Computed values

[r2SCAN+rVV10] Ga8Te12S3 (C2/c): incompressibility = 30 GPa
[r2SCAN+rVV10] BiGa₂Te₃ (Immm): incompressibility = 48 GPa
[r²SCAN] CdInPS (I2₁2₁2₁): incompressibility = 62 GPa
[r²SCAN] PbGa₄O₇ (Pmn2₁): incompressibility = 39 GPa
[r²SCAN] Sc₂Pd₃Sn (P3̄m1): incompressibility = 128 GPa
[r²SCAN] Mn₃Al₂Ge (Cmmm): incompressibility = 104 GPa
[r2SCAN+rVV10] Ni₂AsTe₂ (P6₃/mmc): incompressibility = 43 GPa
[r2SCAN+U] perovskite GdMnO₃: incompressibility = 165 GPa [experimental value: bulk modulus 190 GPa (orthorhombic, 298 K, Birch-Murnaghan fit, K0' free, high-pressure synchrotron XRD)]
[r2SCAN+U+rVV10] Ni₂Mn₃O₈ (Pmn2₁): incompressibility = 176 GPa
[r²SCAN] Zr₄Co (I4/mmm): incompressibility = 101 GPa
[r2SCAN+rVV10] Ba6As3O2 (I4/mmm): incompressibility = 41 GPa
[GGA-PBEsol] Cu₂ZrTe₃ (C2/m): incompressibility = 48 GPa
[r²SCAN] Ba₃AuIn (Pnma): incompressibility = 21 GPa
[r²SCAN] Hf₃Sn₂ (P4/mbm): incompressibility = 121 GPa
[r2SCAN+rVV10] Be₃As₂ (Ia3̄): incompressibility = 85 GPa
[r²SCAN] NbNi₄As₂ (P4₂/mnm): incompressibility = 202 GPa